- Mn_Cu substitutional defect at the Σ5(310)[001] STGB in fcc Cu, 0.20 nm² of boundary per Mn atom, tensile test along the boundary normal at T = 0 K, in-plane lattice constants held fixed, 40-site bicrystal, shortest in-plane dimension 3.6 Å, boundary separation 12 Å: DFT (r2SCAN) mean lateral stress (at the highest normal stress, tension positive) 12.2 GPa, shear stress on the boundary plane (at the highest normal stress) 0.0 GPa
- Σ = 9 (221)[1-10] symmetrical tilt boundary in fcc Au, T = 0 K, tension ⊥ GB, fixed transverse cell, 76-site bicrystal, min. width 5.8 Å, GB–GB distance 13 Å, E_cut = 450 eV: DFT (r2SCAN) mean lateral stress (at the highest normal stress, tension positive) 9.3 GPa, shear stress on the boundary plane (at the highest normal stress) 0.0 GPa